DFT results

Nb2CSn MAX phase (P63/mmc); PBE; near-Fermi-level density of states (DOS, window half-width ≈ 0.2 eV): 0.451 states/eV per atom
cubic lanthanum titanium trioxide, -2.4% biaxial strain in the (001) plane; r2SCAN+rVV10; near-Fermi-level density of states (DOS, window half-width ≈ 0.2 eV): 0.378 states/eV per atom; half-trace of the in-plane stress tensor (compression negative): -10.17 GPa
trigonal MoTiS<sub>3</sub>Te (P3m1, No. 156); PBE+D3(BJ); near-Fermi-level density of states (DOS, window half-width ≈ 0.2 eV): 0.626 states/eV per atom; largest single-site spin moment (m<sub>max</sub>): 0.154 μ_B
fcc scandium(II) hydride; r²SCAN; near-Fermi-level density of states (DOS, window half-width ≈ 0.2 eV): 0.224 states/eV per atom; average electron speed at the Fermi level: 5.917 10⁵ m/s
hexagonal manganese monosulfide (P6<sub>3</sub>/mmc, No. 194); LDA (remark: doubtful); near-Fermi-level density of states (DOS, window half-width ≈ 0.2 eV): 0.198 states/eV per atom
TmLi2In (Fm-3m), on the lattice of TmAu2In; r2SCAN+rVV10; near-Fermi-level density of states (DOS, window half-width ≈ 0.2 eV): 2.227 states/eV per atom; average electron speed at the Fermi level: 0.866 10⁵ m/s; near-E<sub>F</sub> spin polarization: -88.22 %; largest single-site spin moment (m<sub>max</sub>): 1.536 μ_B
B2 RuGa; r²SCAN; near-Fermi-level density of states (DOS, window half-width ≈ 0.2 eV): 0.836 states/eV per atom; average electron speed at the Fermi level: 5.085 10⁵ m/s; directionally averaged bare plasma frequency: 7.583 eV; product of resistivity and electron mean free path, averaged over directions: 5.850 10⁻¹⁶ Ω m²
α-elemental iron; r²SCAN; near-Fermi-level density of states (DOS, window half-width ≈ 0.2 eV): 0.735 states/eV per atom; average electron speed at the Fermi level: 4.555 10⁵ m/s; near-E<sub>F</sub> spin polarization: -66.24 %; largest single-site spin moment (m<sub>max</sub>): 2.814 μ_B [expt.: ordered moment = 2.18 μB (for Fe, net of 3d and 4s parts, neutron diffraction)]